Computed values

DFT (r2SCAN) predicts that Sc7Ni2Te2 (Imm2) (remark: the magnetic order is undecided) has a magnetic moment per atom of 0.06 μ_B/atom.